Q: What does HSE06 give for an orthorhombic trigallium heptachloride(100) slab (Pna2_1, no. 33) (terminated by half a plane of Cl, with Cl beneath, from the bulk band edges)?
A: The VBM depth below vacuum is 7.72 eV.

Q: What does r2SCAN give for a tetragonal Y2NiRu(102) slab (P4/mmm, no. 123) (Y2NiRu-terminated, with Y2NiRu beneath)?
A: The change in distance of the outermost Ru atoms from the slab midplane on relaxation is -0.23 Å and the change in distance of the outermost Ni atoms from the slab midplane on relaxation is -0.28 Å.